Q: What does r²SCAN+rVV10 give for Sr4Cd5La in P4/mmm?
A: The density of states within about 0.2 eV of the Fermi level is 0.755 states/eV per atom.

Q: What does DFT (PBEsol) give for NpPSe in P4/nmm?
A: The density of states within about 0.2 eV of the Fermi level is 2.062 states/eV per atom, the spin polarisation near the Fermi level is 89.81 % and the largest spin moment on one atom is 3.410 μB.

Task: estimate the PBEsol+SOC result for intermetallic USn in P4/mmm.
Answer: density of states within about 0.2 eV of the Fermi level 2.274 states/eV per atom, largest spin moment on one atom 1.674 μB and largest orbital moment on one atom, in size 0.940 μB

Q: What does DFT (PBEsol) give for Cu5In2Sn in I4/mmm (remark: doubtful)?
A: The density of states within about 0.2 eV of the Fermi level is 0.245 states/eV per atom.

Q: What does DFT-LDA give for CaHgGe (calcium mercury germanide) in P6₃/mmc?
A: The density of states within about 0.2 eV of the Fermi level is 0.179 states/eV per atom.

Q: What does HSE06 hybrid DFT give for intermetallic LaPd₄Al₃ in C2/m (-1% (0001) biaxial strain)?
A: The density of states within about 0.2 eV of the Fermi level is 0.373 states/eV per atom.

Task: estimate the DFT (PBEsol) result for intermetallic FeCoNi₃ in R3m (at 4 GPa).
Answer: density of states within about 0.2 eV of the Fermi level 1.033 states/eV per atom, spin polarisation near the Fermi level -62.22 % and largest spin moment on one atom 2.366 μB

Q: What does TM give for FeCoSi in P63/mmc?
A: The density of states within about 0.2 eV of the Fermi level is 0.922 states/eV per atom, the spin polarisation near the Fermi level is -40.66 % and the largest spin moment on one atom is 2.162 μB.

Q: What does DFT (PBEsol) give for Pb₂CoWO₆ (lead cobalt tungsten oxide) in C2/m?
A: The density of states within about 0.2 eV of the Fermi level is 0.482 states/eV per atom, the spin polarisation near the Fermi level is -99.93 % and the largest spin moment on one atom is 2.589 μB.

Q: What does BLYP give for intermetallic Fe₄Co₂PdNi in Amm2?
A: The density of states within about 0.2 eV of the Fermi level is 0.973 states/eV per atom, the spin polarisation near the Fermi level is -67.73 % and the largest spin moment on one atom is 2.642 μB.

Q: What does MS2 give for intermetallic YScPt₂ in P4/mmm?
A: The density of states within about 0.2 eV of the Fermi level is 0.579 states/eV per atom and the mean Fermi velocity is 6.572 10⁵ m/s.

Q: What does r2SCAN meta-GGA give for intermetallic Ti₂Sn in P6₃/mmc (+1.5% axial strain in the [11-20] direction)?
A: The density of states within about 0.2 eV of the Fermi level is 0.486 states/eV per atom, the energy relative to the unstrained cell is 2.259 meV/atom and the uniaxial stress, positive in tension is 2.612 GPa.

Task: estimate the MS1 result for intermetallic Pt₃CuAl₄ in Pmmm.
Answer: density of states within about 0.2 eV of the Fermi level 0.249 states/eV per atom

Q: What does DFT (PBEsol) give for Y2Sc2BiSe3 in Cmmm?
A: The density of states within about 0.2 eV of the Fermi level is 0.476 states/eV per atom, the shear modulus (Hill average) is 39.24 GPa, the Young's modulus (Hill average) is 101.1 GPa, the Poisson's ratio (Hill average) is 0.288, the longitudinal speed of sound in a polycrystal is 4.538 km/s and the transverse speed of sound in a polycrystal is 2.477 km/s.

Task: estimate the r2SCAN meta-GGA result for V5S4 in I4/m (-0.5% uniaxial strain along [001]).
Answer: density of states within about 0.2 eV of the Fermi level 0.594 states/eV per atom, energy relative to the unstrained cell 0.267 meV/atom and uniaxial stress, positive in tension -1.220 GPa

Q: What does r2SCAN meta-GGA give for Hf2Ti2Ge3 in C2/m?
A: The density of states within about 0.2 eV of the Fermi level is 0.484 states/eV per atom.

Task: estimate the rev-vdW-DF2 result for ReTi2S2Se4 in P3m1.
Answer: density of states within about 0.2 eV of the Fermi level 0.433 states/eV per atom

Q: What does optB86b-vdW give for Bi₄SeS₂ in R-3m?
A: The density of states within about 0.2 eV of the Fermi level is 0.168 states/eV per atom.

Task: estimate the AM05 result for intermetallic WAu₂Ni₂ in C2/m (constrained to the WPt₂Ni₂ lattice).
Answer: density of states within about 0.2 eV of the Fermi level 0.616 states/eV per atom

Task: estimate the mBEEF result for NiGaSe₂ (nickel gallium selenide) in P-4m2 (at 1.5 GPa).
Answer: density of states within about 0.2 eV of the Fermi level 0.655 states/eV per atom and mean Fermi velocity 2.942 10⁵ m/s

Task: estimate the r2SCAN meta-GGA result for intermetallic Np₂Rh₂Al in P4/mbm.
Answer: density of states within about 0.2 eV of the Fermi level 1.449 states/eV per atom, spin polarisation near the Fermi level 56.72 % and largest spin moment on one atom 3.504 μB

Task: estimate the r²SCAN+rVV10 result for Al₂O (aluminum oxide) in I4₁/amd.
Answer: density of states within about 0.2 eV of the Fermi level 0.043 states/eV per atom

Q: What does LAK give for TiVCr₂N₄ (titanium vanadium chromium nitride) in Pmmm (at 4 GPa)?
A: The density of states within about 0.2 eV of the Fermi level is 0.459 states/eV per atom, the spin polarisation near the Fermi level is 5.04 % and the largest spin moment on one atom is 2.694 μB.

Task: estimate the HSE06 hybrid DFT result for WAlGe (tungsten aluminum germanide) in I4mm.
Answer: density of states within about 0.2 eV of the Fermi level 0.342 states/eV per atom, mean Fermi velocity 4.990 10⁵ m/s, shear modulus (Hill average) 122.0 GPa, Young's modulus (Hill average) 300.7 GPa, elastic constant C11 268.8 GPa and elastic constant C12 188.1 GPa

Q: What does HSE06 hybrid DFT give for Ba₃N (barium nitride) in Cmme?
A: The density of states within about 0.2 eV of the Fermi level is 0.836 states/eV per atom.

Task: estimate the LDA+SOC result for intermetallic Ta₃W₅ in R32.
Answer: density of states within about 0.2 eV of the Fermi level 0.791 states/eV per atom

Q: What does DFT-LDA give for V₂ReS₆ (vanadium rhenium sulfide) in Cm (-1.5% axial strain in the [010] direction)?
A: The density of states within about 0.2 eV of the Fermi level is 0.431 states/eV per atom.

Task: estimate the DFT-LDA result for La2Pd2Ag in Cmmm.
Answer: density of states within about 0.2 eV of the Fermi level 0.699 states/eV per atom

Task: estimate the optB88-vdW result for intermetallic VPd₆In in P4/mmm.
Answer: density of states within about 0.2 eV of the Fermi level 0.603 states/eV per atom, spin polarisation near the Fermi level 46.50 % and largest spin moment on one atom 0.691 μB

Q: What does PBEsol+SOC give for PdNi3 in C2/m (no spin) (remark: doubtful: the average over energy may be far from the value at the Fermi level itself, and can even change the other way)?
A: The density of states within about 0.2 eV of the Fermi level is 2.908 states/eV per atom.

Q: What does PBEsol+D3(BJ) give for intermetallic CsZnBi in P4/nmm?
A: The density of states within about 0.2 eV of the Fermi level is 0.109 states/eV per atom.

Q: What does vdW-DF2 give for GdCu2 in Imma?
A: The density of states within about 0.2 eV of the Fermi level is 0.792 states/eV per atom, the spin polarisation near the Fermi level is -23.16 % and the largest spin moment on one atom is 6.781 μB.